Computed values

[r2SCAN+rVV10] Pd3TeSe5 (P21): formation energy = -0.3 eV per atom
[PBE] CaTiN2 (P21/c): formation energy = -1.3 eV per atom
[r²SCAN] W4MoC5 (tungsten molybdenum carbide) (P-6m2): formation energy = -0.2 eV per atom
[r²SCAN] Na2AuAs (sodium gold arsenide) (P41): formation energy = -0.5 eV per atom